DFT results

crystal, case, theory, remark, result
a-In-Ga-O (cation ratio In:Ga = 3:1), "O atom (neighbours Ga at 1.98 Å (which has 5 O), Ga at 2.03 Å (5 O), In at 2.22 Å (6 O), In at 2.24 Å (6 O)), defect-free quenched configuration #7, spectral broadening 1 eV, measured ZnO peak used as the energy calibration standard", r2SCAN with a full core hole, such values missed their lab check; a learned potential made the glass, onset energy of the oxygen K-edge NEXAFS spectrum at the 0.25 Mb level 532.01 eV; intensity-weighted mean energy of the O K-edge absorption (528–548 eV) 538.59 eV; photon energy of the 1st of 3 absorption maxima at the oxygen K edge 534.0 eV; hν at the 2nd of 3 O K-edge absorption maxima 536.4 eV; energy of the 3rd of 3 absorption maxima at the oxygen K edge 539.7 eV
amorphous In-Zn oxide (In:Zn = 1:2), "O atom (neighbours Zn at 1.90 Å (which has 4 O), Zn at 1.98 Å (4 O), Zn at 2.22 Å (4 O), In at 2.32 Å (6 O)), defect-free, quenched sample 7, 1 eV broadening, energy scale calibrated to ZnO's measured peak", r2SCAN with half a core hole, such values missed their lab check; a learned potential made the glass, onset energy of the oxygen K-edge NEXAFS spectrum at the 0.25 Mb level 531.47 eV; intensity-weighted mean energy of the O K-edge absorption (528–548 eV) 538.34 eV; photon energy of the 1st of 3 absorption maxima at the oxygen K edge 534.1 eV; hν at the 2nd of 3 O K-edge absorption maxima 537.8 eV; energy of the 3rd of 3 absorption maxima at the oxygen K edge 546.1 eV
amorphous In-Ga-Zn oxide (In:Ga:Zn = 5:1:3), "O atom (neighbours Zn at 1.89 Å (which has 4 O), Zn at 2.01 Å (4 O), Zn at 2.02 Å (4 O), In at 2.31 Å (5 O); 3.3 Å from the defect) at an O vacancy (charge +2; the missing O was bonded to 2 In and 2 Zn; nearest metals In at 2.1 Å, Zn at 2.4 Å, In at 2.5 Å, Zn at 2.7 Å and Zn at 2.9 Å), 1 eV broadening, energy scale calibrated to ZnO's measured peak", LAK with a full core hole on r2SCAN geometries, such values missed their lab check; a learned potential made the glass; includes a lasting rearrangement of the glass, onset energy of the oxygen K-edge NEXAFS spectrum at the 0.25 Mb level 531.55 eV; intensity-weighted mean energy of the O K-edge absorption (528–548 eV) 538.50 eV; photon energy of the 1st of 3 absorption maxima at the oxygen K edge 533.5 eV; hν at the 2nd of 3 O K-edge absorption maxima 536.8 eV; energy of the 3rd of 3 absorption maxima at the oxygen K edge 541.5 eV
InGaZnO4 in a low-density amorphous state at 4.75 g/cm³, "O atom (neighbours Ga at 1.92 Å (which has 4 O), Ga at 1.94 Å (5 O), Ga at 1.97 Å (4 O), In at 2.51 Å (5 O)), defect-free quenched configuration #1, spectral broadening 1 eV, measured ZnO peak used as the energy calibration standard", LAK with a full core hole on r2SCAN geometries, such values missed their lab check; a learned potential made the glass, onset energy of the oxygen K-edge NEXAFS spectrum at the 0.25 Mb level 532.80 eV; intensity-weighted mean energy of the O K-edge absorption (528–548 eV) 538.58 eV; O K-edge XAS peak position (only peak) 535.3 eV
amorphous In-Ga-Zn oxide (In:Ga:Zn = 2:1:3), "O atom (neighbours Ga at 1.89 Å (which has 5 O), Zn at 1.96 Å (4 O), Zn at 2.02 Å (4 O)), defect-free, quenched sample 1, 1 eV broadening, energy scale calibrated to ZnO's measured peak", r2SCAN with half a core hole, such values missed their lab check; a learned potential made the glass, onset energy of the oxygen K-edge NEXAFS spectrum at the 0.25 Mb level 531.95 eV; intensity-weighted mean energy of the O K-edge absorption (528–548 eV) 538.60 eV; photon energy of the 1st of 2 absorption maxima at the oxygen K edge 535.5 eV; hν at the 2nd of 2 O K-edge absorption maxima 543.9 eV
a-Ga-Zn-O (cation ratio Ga:Zn = 1:1), "O atom (of a hydroxyl; neighbours Ga at 1.85 Å (which has 4 O), Ga at 1.88 Å (4 O); H at 1.028 Å; 1.03 Å from the defect) at interstitial H (charge +1; as a hydroxyl; nearest metals Ga at 2.4 Å, Ga at 2.5 Å, Ga at 2.5 Å, Zn at 2.6 Å and Zn at 2.7 Å), broadened by 1 eV, energy scale aligned to the experimental peak of ZnO", r2SCAN with half a core hole, such values missed their lab check; a learned potential made the glass, onset energy of the oxygen K-edge NEXAFS spectrum at the 0.25 Mb level 534.37 eV; intensity-weighted mean energy of the O K-edge absorption (528–548 eV) 540.56 eV; photon energy of the 1st of 2 absorption maxima at the oxygen K edge 538.6 eV; hν at the 2nd of 2 O K-edge absorption maxima 541.5 eV
"In-Ga-Zn oxide (amorphous, 1:2:1 metal atomic ratio)", "O atom (neighbours Ga at 1.83 Å (which has 4 O), In at 2.10 Å (5 O), In at 2.16 Å (5 O)), defect-free quenched configuration #7, spectral broadening 1 eV, measured ZnO peak used as the energy calibration standard", r2SCAN with a full core hole, such values missed their lab check; a learned potential made the glass, onset energy of the oxygen K-edge NEXAFS spectrum at the 0.25 Mb level 532.00 eV; intensity-weighted mean energy of the O K-edge absorption (528–548 eV) 538.57 eV; photon energy of the 1st of 3 absorption maxima at the oxygen K edge 533.6 eV; hν at the 2nd of 3 O K-edge absorption maxima 536.4 eV; energy of the 3rd of 3 absorption maxima at the oxygen K edge 545.8 eV
a-In-Ga-O (cation ratio In:Ga = 2:1), "mean spectrum of 8 random O atoms, defect-free quenched configuration #6, spectral broadening 1 eV, measured ZnO peak used as the energy calibration standard", r2SCAN with a full core hole, such values missed their lab check; a learned potential made the glass, onset energy of the oxygen K-edge NEXAFS spectrum at the 0.25 Mb level 531.64 eV; intensity-weighted mean energy of the O K-edge absorption (528–548 eV) 538.36 eV; photon energy of the 1st of 2 absorption maxima at the oxygen K edge 533.4 eV; hν at the 2nd of 2 O K-edge absorption maxima 538.4 eV
"In-Ga-Zn oxide (amorphous, 1:4:1 metal atomic ratio)", "O atom (neighbours Ga at 1.88 Å (which has 3 O), Zn at 1.92 Å (4 O), In at 2.09 Å (5 O); 2.92 Å from the defect) at an O vacancy (charge 0; the missing O was bonded to 3 Ga and 1 Zn; nearest metals Ga at 1.4 Å, Ga at 1.8 Å, Ga at 2.4 Å, Zn at 2.5 Å and Ga at 3.7 Å), broadened by 1 eV, energy scale aligned to the experimental peak of ZnO", r2SCAN with a full core hole, such values missed their lab check; a learned potential made the glass, onset energy of the oxygen K-edge NEXAFS spectrum at the 0.25 Mb level 531.82 eV; intensity-weighted mean energy of the O K-edge absorption (528–548 eV) 538.75 eV; photon energy of the 1st of 4 absorption maxima at the oxygen K edge 533.7 eV; hν at the 2nd of 4 O K-edge absorption maxima 536.6 eV; energy of the 3rd of 4 absorption maxima at the oxygen K edge 542.0 eV; location of the 4th of 4 maxima in the O K-edge absorption cross-section 547.0 eV
amorphous In-Zn oxide (In:Zn = 2:1), "O atom (neighbours In at 2.13 Å (which has 5 O), In at 2.22 Å (5 O), In at 2.25 Å (5 O), In at 2.31 Å (6 O); 2.76 Å from the defect) at an O vacancy (charge +2; the missing O was bonded to 3 In; nearest metals In at 2.2 Å, In at 2.2 Å, In at 2.8 Å, In at 3.3 Å and In at 3.6 Å), 1 eV broadening, energy scale calibrated to ZnO's measured peak", r2SCAN with half a core hole, such values missed their lab check; a learned potential made the glass; includes a lasting rearrangement of the glass, onset energy of the oxygen K-edge NEXAFS spectrum at the 0.25 Mb level 531.05 eV; intensity-weighted mean energy of the O K-edge absorption (528–548 eV) 537.99 eV; photon energy of the 1st of 3 absorption maxima at the oxygen K edge 533.7 eV; hν at the 2nd of 3 O K-edge absorption maxima 538.7 eV; energy of the 3rd of 3 absorption maxima at the oxygen K edge 542.3 eV
amorphous In-Ga oxide (In:Ga = 1:5), "O atom (neighbours Ga at 1.84 Å (which has 4 O), Ga at 1.89 Å (4 O), In at 2.20 Å (5 O); 2.44 Å from the defect) at an O vacancy (charge +2; the missing O was bonded to 3 Ga; nearest metals Ga at 2.1 Å, Ga at 2.6 Å, Ga at 2.7 Å, Ga at 3.1 Å and Ga at 3.4 Å), 1 eV broadening, energy scale calibrated to ZnO's measured peak", r2SCAN with a full core hole, such values missed their lab check; a learned potential made the glass; includes a lasting rearrangement of the glass, onset energy of the oxygen K-edge NEXAFS spectrum at the 0.25 Mb level 532.54 eV; intensity-weighted mean energy of the O K-edge absorption (528–548 eV) 538.45 eV; photon energy of the 1st of 3 absorption maxima at the oxygen K edge 533.9 eV; hν at the 2nd of 3 O K-edge absorption maxima 536.6 eV; energy of the 3rd of 3 absorption maxima at the oxygen K edge 547.0 eV
amorphous In-Ga-Zn oxide (In:Ga:Zn = 2:3:1), "O atom (neighbours Ga at 1.83 Å (which has 4 O), Ga at 1.86 Å (5 O), Zn at 2.24 Å (4 O)), defect-free, quenched sample 2, 1 eV broadening, energy scale calibrated to ZnO's measured peak", r2SCAN with a full core hole, such values missed their lab check; a learned potential made the glass, onset energy of the oxygen K-edge NEXAFS spectrum at the 0.25 Mb level 532.35 eV; intensity-weighted mean energy of the O K-edge absorption (528–548 eV) 538.51 eV; photon energy of the 1st of 2 absorption maxima at the oxygen K edge 534.0 eV; hν at the 2nd of 2 O K-edge absorption maxima 537.2 eV
amorphous Ga-Zn oxide (Ga:Zn = 2:1), "O atom (neighbours Ga at 1.88 Å (which has 4 O), Ga at 1.92 Å (4 O), Zn at 2.05 Å (4 O), Zn at 2.11 Å (4 O)), defect-free, quenched sample 6, 1 eV broadening, energy scale calibrated to ZnO's measured peak", r2SCAN with half a core hole, such values missed their lab check; a learned potential made the glass, onset energy of the oxygen K-edge NEXAFS spectrum at the 0.25 Mb level 533.05 eV; intensity-weighted mean energy of the O K-edge absorption (528–548 eV) 539.23 eV; O K-edge XAS peak position (only peak) 539.0 eV
amorphous Ga-Zn oxide (Ga:Zn = 1:2), hydroxyl's O at interstitial H (charge +1), r2SCAN with half a core hole, such values missed their lab check; a learned potential made the glass; most sites include a lasting rearrangement of the glass, "mean O K-edge NEXAFS onset of the 3 sites having 2 Zn as bonded neighbours (threshold of 0.25 Mb, spectra broadened by 1 eV and calibrated to the experimental peak of ZnO) 533.69 eV; mean O K-edge NEXAFS onset of the 9 sites having 3 Zn as bonded neighbours (threshold of 0.25 Mb, spectra broadened by 1 eV and calibrated to the experimental peak of ZnO) 533.91 eV; site-averaged O K-edge XANES centroid (27 sites, range 528–548 eV, broadening 1 eV, aligned to the experimental ZnO peak) 540.24 eV; spectral centre of mass of the O K-edge absorption (528 to 548 eV, 1 eV smearing, calibrated using the measured peak of ZnO, minimum among 27 sites) 539.31 eV; O K-edge XANES centroid energy (max. of 27 sites, range 528–548 eV, broadening 1 eV, calibrated to the expt. ZnO peak) 540.72 eV; 1σ(E_centroid) for O K-edge XAS over 27 sites 0.30 eV"
"In-Ga-Zn oxide (amorphous, 3:2:1 metal atomic ratio)", "O atom (neighbours Zn at 1.99 Å (which has 4 O), In at 2.16 Å (5 O), In at 2.17 Å (6 O), In at 2.46 Å (3 O); 2.4 Å from the defect) at an O vacancy (charge 0; the missing O was bonded to 3 In and 1 Ga; nearest metals In at 1.4 Å, Ga at 2.1 Å, In at 2.3 Å, In at 2.6 Å and Zn at 3.3 Å), broadened by 1 eV, energy scale aligned to the experimental peak of ZnO", r2SCAN with half a core hole, such values missed their lab check; a learned potential made the glass; it may ionize in a larger cell, onset energy of the oxygen K-edge NEXAFS spectrum at the 0.25 Mb level 531.08 eV; intensity-weighted mean energy of the O K-edge absorption (528–548 eV) 537.99 eV; photon energy of the 1st of 2 absorption maxima at the oxygen K edge 533.7 eV; hν at the 2nd of 2 O K-edge absorption maxima 538.5 eV
a-Ga-Zn-O (cation ratio Ga:Zn = 1:5), "O atom (neighbours Zn at 1.95 Å (which has 3 O), Zn at 1.97 Å (4 O), Zn at 2.02 Å (4 O), Zn at 2.02 Å (4 O); 2.99 Å from the defect) at an O vacancy (charge 0; the missing O was bonded to 2 Ga and 1 Zn; nearest metals Ga at 1.5 Å, Ga at 1.5 Å, Zn at 2.1 Å, Zn at 3.0 Å and Zn at 3.4 Å), broadened by 1 eV, energy scale aligned to the experimental peak of ZnO", LAK with a full core hole on r2SCAN geometries, such values missed their lab check; a learned potential made the glass, onset energy of the oxygen K-edge NEXAFS spectrum at the 0.25 Mb level 531.76 eV; intensity-weighted mean energy of the O K-edge absorption (528–548 eV) 538.73 eV; photon energy of the 1st of 3 absorption maxima at the oxygen K edge 534.7 eV; hν at the 2nd of 3 O K-edge absorption maxima 537.1 eV; energy of the 3rd of 3 absorption maxima at the oxygen K edge 543.2 eV